First-principles data

Compound & System & Functional & Remark & Result \\
\hline
Mo(110), with half a layer of O in threefold hollows (2×1) & band of the symmetric C-H stretch of CH3 bonded to N (one mode per cell) at the reacting site after the step SiMe3(NMe2) → SiMe3* + NMe2*, 1.1 nm² cell & PBEsol & the product may have lower forms & mean length of the stretching bonds 1.107 Å \\
SiO$_{2}$(101) (α-cristobalite, 4.9 single silanols/nm²) & band of the O-H stretch of OH bonded to Si (one mode per cell) at the reacting site before the step O-SiMe3* + SiH2(NEt2)2 → O-SiH2(NEt2)* + SiMe3(NEt2) (earlier: SiMe3(NMe2) binds at O-H and loses NMe2 as HNMe2), A$_{cell}$ = 1.6 nm² & rev-vdW-DF2 & - & mean length of the stretching bonds 0.974 Å \\
amorphous InGaZnO4 with 6.9 OH per nm² & band of the In-O stretch of O bonded to Al, Ga and In (mixed with the bend of OH bonded to Al and In; one mode per cell) at the reacting site before the step O-H* + O-AlMe2* → (O)2AlMe* + CH4 (earlier: AlMe3 monomer binds at O-H and loses Me as CH4), 1.2 nm² cell & r2SCAN+rVV10 & one small patch, and a learned potential made the glass & mean length of the stretching bonds 2.122 Å \\
pristine Ru(0001) & band of the Ru-F stretch of F bonded to Ru and W (mixed with the skeletal bend at W bonded to five F and three Ru; one mode per cell) at the reacting site before the step WF5* → WF4* + F* (earlier: WF6 dissociates at its bond to F), A$_{cell}$ = 1.0 nm² & PBEsol & - & mean length of the stretching bonds 2.230 Å \\
β-Si$_{3}$N$_{4}$(0001) with NH$_{2}$ and NH coverages of 6.0 and 6.0 nm⁻² & band of the Hf-N stretch of NH2 bonded to Hf (mixed with the rock of CH3 bonded to N; 2 modes per cell) at the reacting site before the step N-Hf(NH2)(NMe2)2* + NH3 → N-Hf(NH2)2(NMe2)* + HNMe2 (earlier: Hf(NMe2)4 binds at N-H and loses NMe2 as HNMe2, then NH3 replaces the grafted group's NMe2 with NH2, releasing HNMe2), A$_{cell}$ = 1.5 nm² & r2SCAN+rVV10 & - & mean length of the stretching bonds 2.106 Å; Cartesian force constant between the bond's two atoms (along the bond) 13.1 eV/Å² \\
hydrogen-terminated silicon (100)-(2×1) with one hydrogen atom at each end of every dimer & band of the Si-H stretch of SiH bonded to three Si (3 modes per cell) at the reacting site before the step Si-H* + Hf(NEt2)4 → Si-Hf(NEt2)3* + HNEt2, A$_{cell}$ = 1.2 nm² & rev-vdW-DF2 & - & mean length of the stretching bonds 1.505 Å \\
hydroxylated α-Al2O3(0001), with 15.3 bridging OH per nm² & band of the Al-O stretch of OH bonded to two Al (3 modes per cell) at the reacting site after the step O-H* + HfBr4 → O-HfBr3* + HBr, 1.4 nm² cell & PBEsol & the product may have lower forms & mean length of the stretching bonds 1.808 Å \\
pristine Ir(111) & band of the antisymmetric Ir-C stretch of CH2 bonded to two Ir (one mode per cell) at the reacting site after the step Me* → CH2* + H* (earlier: Me is adsorbed alone), A$_{cell}$ = 1.0 nm² & r2SCAN+rVV10 & other bonds also changed, which the equation doesn't show; the product may have lower forms & mean length of the stretching bonds 2.071 Å; Cartesian force constant between the bond's two atoms (along the bond) 8.4 eV/Å² \\